Calculated properties

Q: What does r2SCAN ΔSCF on r2SCAN+rVV10 geometries give for a surface In atom (bonded to 3 O, and to C of the adsorbate; 0.5 Å below the adsorbate-free surface's top heavy atom) beside reacted MgCp2 (split into C5H5Mg (on O and Zn) and C5H5 (on In)) on bare a-InGaZnO₄ (adsorbed at an areal density of 0.86/nm²) (remark: its lab check passed, but had no case like this; one small patch, and a learned potential made the glass; other products may be lower)?
A: The indium 3d5/2 core-electron binding energy shift (ΔCEBE) from the same level in the substrate is -0.15 eV, the initial-state In 3d5/2 chemical shift referenced to the substrate signal is -0.03 eV and the final-state contribution to the In 3d5/2 core-level shift relative to the substrate peak is -0.12 eV.

Q: What does r2SCAN+rVV10 give for a free-standing (011) slab of polar orthorhombic (Pca21) HfO₂ with 8 cation layers (bulk P along [001], H₂O surface density of 5 per 37 Å² on each of the two faces) (remark: not checked against measurements)?
A: The mean nearest-neighbor cation–anion distance in cation layer 1 from the polarization's positive face is 2.118 Å, the mean nearest-neighbor cation–anion distance in cation layer 2 from the polarization's positive face is 2.129 Å, the mean nearest-neighbor cation–anion distance in cation layer 3 from the polarization's positive face is 2.119 Å, the mean nearest-neighbor cation–anion distance in cation layer 4 from the polarization's positive face is 2.119 Å, the mean nearest-neighbor cation–anion distance in cation layer 5 from the polarization's positive face is 2.116 Å and the mean nearest-neighbor cation–anion distance in cation layer 6 from the polarization's positive face is 2.121 Å.

Q: What does PBEsol ΔSCF on r2SCAN+rVV10 geometries give for an O atom (in C3H6O; bonded to C, and to Si of the surface) of reacted acetone (inserted into a surface Si-O bond) on a-SiO₂ (4.1 F/nm²) (adsorbed at an areal density of 0.69/nm²) (remark: its lab check passed, but had no case like this; one small patch, and a learned potential made the glass; the surface is metastable, as it has a lower form; other products may be lower)?
A: The O 1s binding energy (referenced to the vacuum level of the adsorbate-free surface, calibrated to one measured line) is 538.28 eV and the oxygen 1s core-electron binding energy shift (ΔCEBE) from the same level in the substrate is -0.50 eV.

Task: estimate the DLPNO-CCSD(T)/CBS//B3LYP-D4 plus ωB97M-V/SMD solvation with no outer waters and a literature proton hydration energy result for the deprotonation of [Rh(OH)(H₂O)₅]²⁺ in water to give [Rh(OH)₂(H₂O)₄]⁺ and H⁺ (remark: the same calculation in ωB97M-V/SMD missed its lab check; the method's mean absolute error on like measurements is 4.4 log units).
Answer: −log K_a at 25 °C 0.4

Q: What does LAK ΔSCF on r2SCAN geometries give for an O atom (neighbours Ga at 1.85 Å (which has 4 O), Ga at 1.87 Å (5 O), Zn at 2.08 Å (4 O)) in amorphous gallium zinc oxide with an atomic Ga:Zn ratio of 5:1 (pristine structure from quench run 2) (remark: not checked against measurements; a learned potential made the glass)?
A: The O 1s binding energy relative to the average for oxygen in the defect-free film is -0.06 eV.

Task: estimate the HSE06 on r2SCAN geometries result for a Ga atom (bonded to 4 O at 1.82 to 1.90 Å) in a-In–Ga–Zn–O with cation ratio In:Ga:Zn = 1:1:2 (pristine structure from quench run 4) (remark: such values missed their lab check; a learned potential made the glass).
Answer: ⁷¹Ga quadrupole coupling C_Q (eQV_zz/h) 21.3 MHz

Q: What does HISS give for regular In-O bond near the a-HfO₂/a-InGaZn₄O₇ interface (0.7 Å into the amorphous InGaZn4O7 from interface 2, total charge 0, reaction: among the atoms of In-O + HF, a step that breaks Ga-F, Zn-O, Zn-O, Zn-O, O-Hf, Hf-O, Hf-O and O-H and forms Zn-F, Zn-O, Zn-O, O-Hf, O-Hf, Hf-O, Hf-O and O-H) (remark: one path at one site in one model; an end point may not be fully relaxed; may include a change elsewhere in the stack; not checked against measurements)?
A: The energy of reaction (final minus initial state) is 0.09 eV.

Q: What does rev-vdW-DF2 give for the reaction (Cp)* → cyclo[CCHCHCHCH]* + H* on Si-terminated MnP-type RhSi(011) (axes b < a < c) (remark: this method missed its lab check; the barrier may be too low, as DFT didn't follow the whole path)?
A: The E_a from the adsorbed reactant is 1.19 eV.